Calculated properties

compound & space group & case & functional & remark & result \\
\hline
Si(100)-(2×1), with one H on each dimer atom & - & N atom (in C6H18N3V; bonded to 2 C and V; one of 3 alike) of the adsorbed product of the step Si-H* + V(NMe2)4 → Si-V(NMe2)3* + HNMe2, coverage 0.85 per nm² & r2SCAN ΔSCF on r2SCAN+rVV10 geometries & not checked against measurements; the product may have lower forms & N 1s core-level shift with respect to N bound to 3 H atoms in gaseous NH$_3$ -2.87 eV; N 1s BE shift, initial-state part (reference: N bonded to 3 H in gas-phase NH$_3$) 0.97 eV; electronic relaxation part of the nitrogen 1s XPS shift, referenced to N attached to 3 H in NH$_3$ vapour -3.84 eV \\
pristine (001) facet of C54-type TiSi$_2$ & - & N atom (bonded to H, and to 2 Si and 2 Ti of the surface) of intact adsorbed NH, adsorbed at an areal density of 0.64/nm² & PBEsol ΔSCF on r2SCAN+rVV10 geometries & not checked against measurements; the thin slab distorts; the surface is metastable, as it has a lower form & E$_B$(N 1s) + Φ(adsorbate-free surface) − E$_B$(N 1s of N bonded to 3 H in gas-phase NH$_3$) -2.90 eV \\
bare Cu(111) slab & - & N atom (bonded to 2 C and Si, and to Cu of the surface) of intact adsorbed SiH3(NEt2), adsorbed at an areal density of 1.14/nm² & r2SCAN ΔSCF on r2SCAN+rVV10 geometries & not checked against measurements & core-level N 1s binding-energy shift (relative to N bonded to 2 C and Si in gaseous SiH3(NEt2), after adding the adsorbate-free surface's work function) -0.39 eV; initial-state part of the N 1s shift (relative to N bonded to 2 C and Si in gaseous SiH3(NEt2), after adding the adsorbate-free surface's work function) 2.19 eV; final-state (screening) part of the N 1s shift (relative to N bonded to 2 C and Si in gaseous SiH3(NEt2), after adding the adsorbate-free surface's work function) -2.58 eV \\
bare (0001) face of beta-Si$_3$N$_4$ & - & N atom (in C11H22HfN3; bonded to 2 C and Hf) of reacted HfCp(NMe2)3 (split into C11H22HfN3 (on N and Si) and H (on N)), adsorbed at an areal density of 0.67/nm² & r2SCAN ΔSCF on r2SCAN+rVV10 geometries & not checked against measurements; the surface is metastable, as it has a lower form; other products may be lower & core-level N 1s binding-energy shift relative to N bonded to 2 C and Hf in gaseous HfCp(NMe2)3, a mean over 3 such atoms 1.04 eV; N 1s ΔE$_i$, initial-state part, relative to N bonded to 2 C and Hf in gaseous HfCp(NMe2)3, averaged over 3 such atoms 2.09 eV; ΔBE_FS(N 1s) vs. N bonded to 2 C and Hf in gas-phase CpHf(NMe2)3, averaged over 3 such atoms -1.05 eV \\
hydroxylated α-Al$_2$O$_3$(0001) termination with 15.3 μ-OH/nm² & - & N atom (in a molecule with no bond to the surface; bonded to 3 C; one of 2 alike) of intact adsorbed 1,3-dimethylimidazol-2-ylidene, adsorbed at an areal density of 0.73/nm² & PBEsol ΔSCF on r2SCAN+rVV10 geometries & not checked against measurements & N 1s core-level binding-energy shift relative to N with 3 C neighbours in gaseous 1,3-dimethylimidazol-2-ylidene -0.30 eV \\
Si$_2$N$_2$O & #36 & vacancy–C defect pair (VN–CN), charge +2, atom: N with 4 Si at 1.79 to 2.04 Å, 4.5 Å from the defect & PBEsol ΔSCF on r2SCAN geometries & such values missed their lab check & N 1s core-level shift relative to the perfect crystal 2.15 eV \\
bare β-Ga2O3(010) & - & N atom (in C4H12NSi; bonded to 2 C and Si, and to Ga of the surface) of reacted SiMe2(NMe2)2 (split into C4H12NSi (on Ga and O) and C2H6N (on Ga)), coverage 0.73 per nm² & PBEsol ΔSCF on r2SCAN+rVV10 geometries & not checked against measurements; the surface is metastable, as it has a lower form; other products may be lower & N 1s CLS (ref.: N bonded to 2 C and 1 Si in BDMADMS gas) 1.70 eV \\
hydroxylated m-ZrO$_2$($\bar{1}$11) at a bridging OH coverage of 4.5 nm⁻² & - & N atom (in C4H13N2Si; bonded to 2 C and Si) of the adsorbed product of the step O-H* + SiH(NMe2)3 → O-SiH(NMe2)2* + HNMe2, adsorbed at an areal density of 0.75/nm² & r2SCAN ΔSCF on r2SCAN+rVV10 geometries & not checked against measurements; the product may have lower forms & N 1s core-level shift relative to N bonded to 2 C and Si in gas-phase SiH(NMe2)3 -0.18 eV; N 1s XPS binding energy shift due to initial-state effects, relative to N attached to 2 C and Si in 3DMAS vapor 0.72 eV; final-state contribution to the N 1s core-level shift vs. N bonded to 2 C and Si in gas-phase SiH(NMe2)3 -0.90 eV \\
a-HfO$_2$ functionalized with OH at 6.7 groups/nm² & - & N atom (in C12H29N3Ta; bonded to C and Ta) of the adsorbed product of the step O-H* + Ta(NtBu)(NEt2)3 → O-Ta(NtBu)(NEt2)2* + HNEt2, adsorbed at an areal density of 0.84/nm² & PBEsol ΔSCF on r2SCAN+rVV10 geometries & not checked against measurements; one small patch, and a learned potential made the glass; the product may have lower forms & core-level N 1s binding-energy shift (relative to N bonded to C and Ta in gaseous Ta(NtBu)(NEt2)3) -0.75 eV \\
SiO$_2$ on polar GaN surfaces & - & N atom (bonded to 1 Si at 1.77 Å and 3 Ga at 1.93 to 2.00 Å; bonded to the added Si; 1.6 Å into the GaN from the interface at the Ga face (0001) of GaN) at a Ga dangling bond (backed by three N) with Si in place of the Ga (charge +1; spin moment 1 μB; 0.9 Å into the GaN from the interface at the Ga face (0001) of GaN) in a stack & r2SCAN ΔSCF on HSE06 geometries & atoms' shifts narrowly missed their lab check; one small model of the interface; the mean of any spin-split line & E$_B$(N 1s, with defect) − E$_B$(N 1s, same atom without defect) 1.12 eV \\